First-principles data

According to r2SCAN meta-GGA, Ca2YC6 (C2/m) has a shear modulus of 34 GPa and a Young's modulus of 90 GPa.
According to PBEsol+U, on the structure from r²SCAN+U, FeTi6SbO16 (Pmmm) has an electronic permittivity of 7.33.
At the r²SCAN with independent particles and HSE06's gap, at 589 nm level, Si3F10 (C2) shows a birefringence at 589 nm, if that lies below the direct gap of 0.193 and a refractive index at 589 nm, if that lies below the direct gap of 1.36.
At the the Bethe-Salpeter equation (on r²SCAN's bands) level, CrKr2F10 (R-3m) shows a binding energy of the lowest singlet exciton by the Bethe-Salpeter equation of 2.341 eV, a height of the first bright exciton above the lowest singlet of 945 meV, a separation of the lowest singlet from the first that isn't dark of 545 meV, a total oscillator strength of the first bright exciton of 0.11 per nm³, a best-polarised oscillator strength of the first bright exciton of 0.2 per nm³ and a height of the lowest singlet exciton above the lowest triplet of 608.7 meV.